| Formula | Space group | Method | Atomic volume [A^3/atom] |
|---|---|---|---|
| C11H11Cl4N3OPd | P-1 | r2SCAN+rVV10 | 11.2 |
| MgAgGa | Pmma | r²SCAN | 18.1 |
| AcCl<sub>6</sub>NaPb | P4<sub>2</sub>nm, tetragonal | r2SCAN+rVV10 | 31.9 |
| Mg<sub>5</sub>Rh<sub>6</sub>Si | Cmmm, orthorhombic | r²SCAN | 14.2 |
| PPdRb | C2/m, monoclinic | r2SCAN+rVV10 | 27.8 |
| Mn<sub>3</sub>Ni<sub>2</sub>P<sub>3</sub>Rh | Amm2, orthorhombic | r²SCAN | 12.4 |
| Ba<sub>4</sub>Bi<sub>5</sub>Pd<sub>2</sub> | P2/m, monoclinic | r2SCAN+rVV10 | 34.4 |
| WNi9Zn2 | P4/mmm | r²SCAN | 11.2 |